Calculated properties

With r2SCAN, we obtain for the Li(Ga)–Sc(Ga) pair in hexagonal GaN (charge -2, Cs symmetry, local vibrational mode: the 7th highest of 9, in a phonon gap) an angle between the c axis and the displacement of the defect Li atom of 38 °.